DFT results

Ca₂ScPt₄Ga₃ intermetallic (P4̄m2)
functional: r²SCAN
average Ca Bader charge: 1.45 e
average Sc Bader charge: 1.59 e
average Pt Bader charge: -1.36 e
average Ga Bader charge: 0.32 e

MgRhAl5 (P4/mmm)
functional: r²SCAN
shear modulus μ: 42.3 GPa
modulus of elasticity: 111 GPa
transverse contraction ratio: 0.31
volumetric mass density: 3.70 g cm⁻³
B: 97.6 GPa
universal elastic anisotropy index: 1.5

C₁₀H₁₄B₂CdCl₄N₂O₄ (P1̄)
functional: r2SCAN+rVV10
ΔE_f: -0.64 eV/atom

Na2CrCl4 (P21/c)
functional: r2SCAN+U
mean combined spin moment of each Cr atom and the polarization it induces: 4 μ_B

VMn₆Ga₃ intermetallic (P2₁/m)
functional: r²SCAN
V 3d PDOS at E_F (states/eV/V atom): 0.28
Mn 3d PDOS at E_F (states/eV/Mn atom): 0.59
Ga 4s PDOS at E_F (states/eV/Ga atom): 0.045
Ga 4p PDOS at E_F (states/eV/Ga atom): 0.23

Mg₅Ta₃N₈ (magnesium tantalum nitride) (R3̄m)
functional: r²SCAN
C11: 472 GPa
C12: 113 GPa
C13: 80.5 GPa
C33: 426 GPa
C44: 129 GPa
C14: 22.6 GPa

Y₂Pd₉Zn intermetallic (P4/mmm)
functional: r²SCAN
density of states at the Fermi level: 0.76 per eV per atom

Ni₃Pt₇ intermetallic (P1̄)
functional: r²SCAN
ΔE_f: -0.08 eV/atom
lab value: Pt0.7Ni0.3 (alloy, Fm-3m): formation enthalpy = -7.238 kJ/mol (298 K, solid solution, from solid Pt and Ni)

rhombohedral pyrochlore La₃Zn₂Sb₃O₁₄
functional: r²SCAN
incompressibility: 166 GPa

BaSrAgGe₃ (barium strontium silver germanide) (Fmmm)
functional: r²SCAN
Ba 5d PDOS at E_F (states/eV/Ba atom): 0.35
Sr 4d PDOS at E_F (states/eV/Sr atom): 0.14
Ag 4d PDOS at E_F (states/eV/Ag atom): 0.017
Ge 4s PDOS at E_F (states/eV/Ge atom): 0.013
Ge 4p PDOS at E_F (states/eV/Ge atom): 0.15

K₃AgCu₂F₉ (potassium silver copper fluoride) (P1̄)
functional: r2SCAN+U
ΔE_f: -2.28 eV/atom

K2YPuS4 (P2/m)
functional: r2SCAN+rVV10
average volume per atom: 26.2 Å3/atom